clean NiSi(010) slab (Miller indices referred to the Pnma cell with b shortest), Cl atom (bonded to Ta, and to Ni of the surface; Cl-Ta 2.44 Å, Cl-surface Ni 2.31 Å) of intact adsorbed TaCl5, coverage 0.89 × 10¹⁴ cm⁻²
functional: r2SCAN+rVV10
remark: the thin slab distorts; the surface is metastable, as it has a lower form; at best metastable, as a reacted form is lower
height h above the top non-H atom of the adsorbate-free slab: 2.5 Å

hydroxylated m-HfO2(-111) slab with 2.3 singly coordinated and 2.3 bridge-bonded OH groups per nm² of surface, C atom (in C12H14Hf; bonded to 3 C and Hf; C-C 1.41 to 1.49 Å, C-Hf 2.62 Å) of the adsorbed product of the step O-H* + O-Hf(MeCp)2(OMe)* → (O)2Hf(MeCp)2* + MeOH (earlier: Hf(MeCp)2Me(OMe) binds at O-H and loses Me as CH4), coverage 0.76 × 10¹⁴ cm⁻²
functional: r2SCAN+rVV10
remark: the product may have lower forms
height h above the top non-H atom of the adsorbate-free slab: 2.4 Å

bare NiAl(110), Cl atom (in Cl3MoO; bonded to Mo, and to Al of the surface; Cl-Mo 2.52 Å, Cl-surface Al 2.44 Å) of reacted MoOCl4 (split into Cl3MoO (on Al and Ni) and Cl (on Al and Ni)), coverage 1.08 per nm²
functional: r2SCAN+rVV10
remark: other products may be lower
height h above the top non-H atom of the adsorbate-free slab: 2.6 Å

pristine Mo(110), C atom (bonded to 3 F and C; C-F 1.34 to 1.36 Å, C-C 1.51 Å) of intact adsorbed hexafluoroacetylacetone (enol), coverage 0.89 × 10¹⁴ cm⁻²
functional: r2SCAN+rVV10
height h above the top non-H atom of the adsorbate-free slab: 3.2 Å

bare Rh(111), O atom (bonded to C; O-C 1.19 Å) of intact adsorbed dicobalt hexacarbonyl tert-butylacetylene, coverage 1.01 per nm²
functional: r2SCAN+rVV10
remark: at best metastable, as a reacted form is lower
height h above the top non-H atom of the adsorbate-free slab: 2.4 Å

Si(100)-(2×1), with one Cl on each dimer atom, N atom (in C4H12N2Sn; bonded to 2 C and Sn; N-C 1.45 Å, N-Sn 2.02 Å) of reacted Sn(NMe2)4 (split into C4H12Cl2N2Sn (with Cl2 from the slab, with no bond to the surface) and 2 × C2H6N (on Si)), coverage 0.85 per nm²
functional: r2SCAN+rVV10
remark: other products may be lower
height h above the top non-H atom of the adsorbate-free slab: 2.7 Å

pristine Ru(0001), F atom (bonded to W, and to Ru of the surface; F-W 1.99 Å, F-surface Ru 2.25 Å; one of 3 alike) of intact adsorbed WF6, coverage 0.99 × 10¹⁴ cm⁻²
functional: r2SCAN+rVV10
height h above the top non-H atom of the adsorbate-free slab: 2.2 Å

am-SiO2 with a surface OH concentration of 4.1 per nm², C atom (in a molecule with no bond to the surface; bonded to N and 2 C; C-N 1.37 Å, C-C 1.40 to 1.41 Å) of intact adsorbed benzotriazole, coverage 0.69 × 10¹⁴ cm⁻²
functional: r2SCAN+rVV10
remark: one small patch, and a learned potential made the glass; the surface is metastable, as it has a lower form
height h above the top non-H atom of the adsorbate-free slab: -0.2 Å